- LaAsS4 in I41/a: PBEsol shear modulus (Hill average) 19.40 GPa, Young's modulus (Hill average) 52.93 GPa, elastic constant C11 99.24 GPa, elastic constant C12 60.28 GPa, elastic constant C13 45.83 GPa